Calculated properties

compound; space group; case; method; surface formation energy [J/m^2]
ZrPdSi; Pnma; (112) surface; DFT-r2SCAN; 2.05